DFT results

With PBEsol, we obtain for Ni5Sn2 (#123) a N(E) within ~0.2 eV of E_F of 0.441 states/eV per atom, a G_Hill of 54.72 GPa, a VRH-averaged elastic modulus E of 147.4 GPa, an elastic stiffness coefficient c11 of 194.5 GPa, an elastic stiffness coefficient c12 of 136.2 GPa and an elastic stiffness coefficient c13 of 145.1 GPa.
Calculations on Cu2SeTe2 (#12) (on the lattice of Ag2Te2Se) with AM05 yield a N(E) within ~0.2 eV of E_F of 0.704 states/eV per atom.
With HSE06, we obtain for zinc germanium diarsenide (ZnGeAs2) (#160) a N(E) within ~0.2 eV of E_F of 0.066 states/eV per atom.
Calculations on platinum monoboride (PtB) (#139) (+5.4% shear strain between [110] and [001]) with PBEsol yield a N(E) within ~0.2 eV of E_F of 0.098 states/eV per atom, an energy difference ΔE with respect to the unstrained lattice of 6.836 meV per atom and a shear component of the stress tensor of 2.983 GPa.